Simulation summary

Crystal; Space group; System; Theory; Energy of formation [eV per atom]; measured
BaS2O3; P2_1/m; -; r2SCAN+rVV10; -1.96; -
YAlTe3; R3m; -; rev-vdW-DF2; -0.91; -
PaPtGe; P63mc; -; r2SCAN meta-GGA; -0.93; -
LiTaPd2; C2/m; no spin; r2SCAN meta-GGA; -0.28; -
CsH; Pm-3m; -; r2SCAN+rVV10; 0.06; CsH (cubic, Fm-3m): formation enthalpy = -54 kJ/mol, or -0.28 eV/atom (298 K)
NiZrF6; Fm-3m; -; r2SCAN meta-GGA; -3.35; -
BaSr3Nb2Mo2O12; P-4; -; r2SCAN+rVV10; -2.97; -
AgPO3; I-4m2; -; DFT (PBE); -1.50; -
K2Ni2VS4; P4_2/mcm; -; r2SCAN meta-GGA; -1.08; -
PH3S; P2_1/c; -; r2SCAN+D4; -0.09; -
K2CrReO6; Fm-3m; -; r2SCAN meta-GGA; -2.06; -
Cd3BeS4; Cmcm; -; r2SCAN+rVV10; -0.83; -
SbO2; P4_2/mnm; -; r2SCAN meta-GGA; -1.21; Sb2O4 (phase not stated): formation enthalpy = -209.8 kcal/mol (calorimetry)
KNaB2O4; Pmn21; -; HSE06 hybrid DFT; -2.31; -
Rb2V4O9; C2; -; r2SCAN meta-GGA; -2.59; -
CsCdScSe2S; Cmcm; -; r2SCAN+rVV10; -1.51; -
Ba3In2P4; C2/c; -; r2SCAN meta-GGA; -1.02; -
Na3LiO2; Ibam; -; r2SCAN meta-GGA; -1.45; -
LiAgNi2F6; Immm; -; DFT (PBEsol); -1.72; -
Zr5Ir6Ge6; Im-3m; -; DFT (PBE); -0.71; -
ScMgRuRh; F-43m; -; DFT (PBE); -0.45; -
Ba3H5Cl; R3m; -; r2SCAN+rVV10; -1.02; -
Li2BaGeSe4; I-42m; -; r2SCAN+rVV10; -1.34; -
Zn2AuGaTe4; I-42m; -; r2SCAN+rVV10; -0.37; -